First-principles data

Crystal; Symmetry; Theory; Remark; Result
Mo4Pt3Rh intermetallic; Cmm2, No. 35; PET-OMat-S (machine-learned potential); without LO-TO splitting; highest optical phonon frequency at Γ 228 cm⁻¹
Pt4AgTiCu4 intermetallic; Pmmm, No. 47; EAM (force field); doubtful: it relaxed to a cell whose proportions differ from the given one's by over 8%; atomic volume 13.8 Å³/atom